At the HSE level, WC-type tungsten mononitride ((101̄0) biaxial strain, ε = +1%) shows a minimum optical phonon frequency ω_min at the Γ point (imaginary modes negative) of 464.2 1/cm.